Calculated properties

compound & symmetry & system & method & lowest zone-center optical phonon frequency (negative if imaginary) [cm⁻¹] \\
\hline
NaAlSiSe4 & I-4 & - & SevenNet-l3i5 (machine-learned potential) & 49.86 \\
AuCu4Ni2 & P-1 & - & EAM (force field) & 102.7 \\
trigonal SrGaSiH & P3m1 & under biaxial strain of +1.2% in the (10$\bar{1}$0) plane & PET-MAD-S 1.6+D3(BJ) (machine-learned potential) & 126.6 \\
tetragonal Ga$_{4}$C$_{2}$SSe & I$\bar{4}$ & - & PET-OMat-S+D3(BJ) (machine-learned potential) & 103.4 \\
monoclinic Pb$_{3}$Sn$_{2}$Se$_{2}$Te$_{3}$ & C2/m & - & r²SCAN & -30.08 \\
orthorhombic Zr$_{2}$NbB$_{4}$ & Immm & - & PET-MAD-S 1.6 (machine-learned potential) & 177.0 \\
WMoSe6 & P3m1 & - & PET-OMAD-S (machine-learned potential) & -45.97 \\
FeCoNi5 & Imm2 & - & SevenNet-0 (machine-learned potential) & 74.04 \\
rhombohedral MgCd$_{3}$STe$_{3}$ & R3m & - & PET-OMat-S (machine-learned potential) & 23.21 \\
monoclinic C$_{2}$H$_{9}$N$_{11}$O$_{8}$ & C2/c & at a pressure of 2 GPa & r2SCAN+D3(BJ) & 47.26 \\
tetragonal GdCu$_{2}$Ge$_{2}$ & I4/mmm & - & PET-OMat-S (machine-learned potential) & 44.59 \\
trigonal Zr$_{2}$SnSe$_{6}$ & P$\bar{3}$1m & - & rev-vdW-DF2 & 37.43 \\